At the r2SCAN+rVV10 level, Cl replacing O (site 2 of 2) in monoclinic NaFeO2 (Pc, monoclinic) (1 in 16) shows a net spin magnetic moment per cell of 1 Bohr magnetons and a largest on-site spin moment of 3.689 Bohr magnetons. At the r2SCAN level, Ag substituting for Zn in ZnN6 (P1) (1 in 4) shows a net spin magnetic moment per cell of 1 Bohr magnetons and a largest on-site spin moment of 0.310 Bohr magnetons. At the PBEsol level, Ni replacing Si in B20 CoSi (1 in 16) (remark: doubtful: the moment doesn't fit the electron count, so bands are partly filled on this k-mesh) shows a net spin magnetic moment per cell of 2.22 Bohr magnetons and a largest on-site spin moment of 0.345 Bohr magnetons. According to r2SCAN, Au replacing Co in cubic Mn2CoAl (F-43m, cubic) (12.5% Au) has a net spin magnetic moment per cell of 66 Bohr magnetons and a largest on-site spin moment of 3.794 Bohr magnetons. According to r2SCAN, vanadium replacing Mg in antifluorite Mg2Ge (1 in 32) has a net spin magnetic moment per cell of 3 Bohr magnetons and a largest on-site spin moment of 2.499 Bohr magnetons. At the SCAN+rVV10 level, H replacing O (next to 4 Al) in orthorhombic MgAl2O4 (Cmcm, orthorhombic) (1 in 40) shows a net spin magnetic moment per cell of 1 Bohr magnetons and a largest on-site spin moment of 0.061 Bohr magnetons. According to rVV10, S replacing N (next to 2 C) in monoclinic FeC6N6H8O2 (C2/m, monoclinic) (1 in 12) (remark: doubtful: the cell isn't fully relaxed) has a net spin magnetic moment per cell of 9 Bohr magnetons and a largest on-site spin moment of 3.566 Bohr magnetons. According to vdW-DF, As replacing Te in rhombohedral MgTe (R-3m, rhombohedral) (1 in 14) has a net spin magnetic moment per cell of 0.998 Bohr magnetons and a largest on-site spin moment of 0.479 Bohr magnetons.